Computed values

InGaZnO4 (P2/m), In on Ga's site, Ga and Zn ordered in rows, charge 0, atom: In with 5 O at 2.07 to 2.22 Å, part of the defect; r²SCAN ΔSCF (remark: such values missed their lab check, which had only other elements); ΔE$_{B}$(In 3d) relative to the perfect-crystal In site average: 0.10 eV; initial-state contribution to the In 3d core-level shift relative to the average over In sites in the perfect crystal: 0.11 eV; final-state term of the In 3d CLS (referenced to the mean of all In sites in the defect-free bulk): -0.01 eV
the Si adatom on Hf/Si-terminated FeB-type HfSi(001), ideal cut, lowest-energy termination; PBEsol + transition-state theory with r²SCAN vibrations (remark: the same calculation in r2SCAN missed its lab check on pure metals' adatoms; this ideal face wouldn't be stable in equilibrium); log10 of the [010]-direction defect diffusion coefficient in cm²/s at 300 °C: -13.2